First-principles data

compound, symmetry, system, theory, remark, result
tetragonal GaInAg2Se4(100) slab, I-4, thickness t = 15.0 Å, r²SCAN+rVV10, doubtful: it includes the strain energy of another functional's geometry, surface energy per unit area 0.73 J/m²
Sn4Se3S, Pm-3m, -, PET-OMat-S (machine-learned potential), -, formation energy -0.43 eV atom⁻¹
orthorhombic NbBiSe4, Pmn21, -, PBE+D3(BJ), -, mean atomic volume 25.5 Å3/atom
hexagonal MoTaC2, P-6m2, "neutral H_i defect, periodic cell with 36 atoms", PBE, -, DOS near E_F (about ±0.4 eV) 0.460 states/eV per atom
hexagonal Ga2SeS, P63mc, -, HSE06@PBE, -, calculated electronic band gap 2.05 eV
rhombohedral Ga5N2P2As(11-20) slab, R3m, thickness t = 7.2 Å, LDA, -, CBM depth below vacuum 4.44 eV
tetragonal CuAgO(100) slab, P4322, thickness t = 13.2 Å, LAK, doubtful: it includes the strain energy of another functional's geometry, surface energy per unit area 0.94 J/m²
Na2LiRh3O6, C2/m, "neutral Na vacancy, 36-atom cell", HSE03, -, calculated maximum gap around the Fermi energy 2.581 eV; calculated E_LUMO − E_HOMO 0.000 eV; total magnetization of the cell 1 μB; largest atomic spin magnetic moment 0.146 μB
tetragonal niobium phosphide (NbP), I41md, "W_Nb defect, on 1 of 18 sublattice sites", revTPSS, -, calculated E_LUMO − E_HOMO 0.000 eV
cubic AgSe(110) slab, F-43m, thickness t = 14.8 Å, revPBE+D3(BJ), doubtful: it includes the strain energy of another functional's geometry, surface energy per unit area 0.58 J/m²
orthorhombic InAlBPAs2, C2221, -, PBE+D3(BJ), doubtful: it includes the strain energy of another functional's geometry, formation energy -0.02 eV atom⁻¹
trigonal W2NbC2N, P3m1, "neutral C_i defect, 24-site supercell, all Δμ = 0 relative to the elemental phases", LDA, -, E_f 4.17 eV
orthorhombic zirconium digermanide (ZrGe2), Cmcm, "(010)-oriented surface, thickness t = 14.9 Å", PBE, doubtful: it includes the strain energy of another functional's geometry, surface energy per unit area 1.20 J/m²
monoclinic Zn3MgO4(010) slab, Cm, thickness t = 8.1 Å, RPBE, -, E_vac − E_VBM 5.41 eV
rhombohedral BiSbBr6, R3, "2D form, number of layers: 1", PBE0@PBE, -, CBM depth below vacuum 3.64 eV
InGa2N3, Cmc21, "(100) surface, 10.0 Å film", HSE06@PBE, -, CBM depth below vacuum 4.68 eV